Calculated properties

r²SCAN+D3(BJ) run on ICl (#8), neutral V_Cl (1-fold site), 32-atom host supercell finished: average nearest-neighbor outward relaxation at the defect site = -0.889 angstrom, largest atomic shift in the host crystal = 1.023 angstrom
PBEsol run on FrLi₂As, thin (010)-oriented layer, about 14 Å thick, orientation given in the ordered crystal's axes, with sodium in place of the outermost lithium finished: valence band maximum below the vacuum level = 1.91 eV
HSE06 run on Ba₄BiSe₂ (#141) finished: electronic DOS in a window of about ±0.4 eV centered on the Fermi energy = 0.564 states/eV per atom
HSE06 run on Ru₂NiAl₃ (#123), (1 1 0) slab, 4.2 Å thick film finished: electronic DOS in a window of about ±0.2 eV centered on the Fermi energy = 0.554 states/eV per atom
PBEsol run on Zr₃WN₆ (#36), neutral V_N (site 3 of 4), 40-atom host supercell finished: average nearest-neighbor outward relaxation at the defect site = 0.136 angstrom, largest atomic shift in the host crystal = 0.163 angstrom
SOGGA run on Co₃Pd₅Ni₂ (#156), Rh_Co (site 2 of 3), doped with 11.1% rhodium finished: electronic DOS in a window of about ±0.4 eV centered on the Fermi energy = 1.267 states/eV per atom, degree of spin polarisation around E_F = -55.29 %, M_tot per cell = 24.95 Bohr magnetons, largest single-site spin moment (m_max) = 1.988 Bohr magnetons
optPBE-vdW run on Ce₂AuP₂O (#12), (1 1 0) slab, 3.9 Å thick film finished: magnetization M = 0.17 μ_B/atom
PBEsol run on Zr₅Pb₃ (#193), Mg_Pb, substituted fraction x = 1/12 finished: substitution energy E_sub = 1.40 eV
r²SCAN+D3(BJ) run on Mg₆ZrO₈ (#225), Se_O (5-fold site), substituted fraction x = 1/32 finished: calculated largest gap near E_F = 4.000 eV, calculated occupied-unoccupied gap = 4.000 eV
HLE16 run on ZrSn2S2Se4 (P3m1), Pb substituting for Sn (next to 3 S and 3 Se), 1 in 8 finished: calculated occupied-unoccupied gap = 0.261 eV
MS1 run on Bi₄S₅Se (#12), (0 1 0) slab, 8.1 Å thick film finished: valence band maximum below the vacuum level = 5.46 eV
r2SCAN run on SrAg₂GeSi (#107), (1 0 0) slab, 6.6 Å thick film finished: electronic DOS in a window of about ±0.2 eV centered on the Fermi energy = 0.357 states/eV per atom
WC run on BiAs₃Se₆ (#11), (0 1 0) slab, 5.7 Å thick film finished: valence band maximum below the vacuum level = 5.04 eV
SevenNet-0 (machine-learned potential) run on MoPt₂Ag (#123), neutral Pt_Mo, 32-atom supercell, elemental reference states finished: defect formation enthalpy ΔH_f = 0.53 eV
PBEsol run on SmPdP (P63/mmc) finished: average volume per atom = 19.5 A^3/atom
HSE06 run on Li4V4Os4Sn3Pb (P-43m) finished: mixing enthalpy with respect to F4̄3m LiVOsSn and F4̄3m LiVOsPb = 0.415 meV atom⁻¹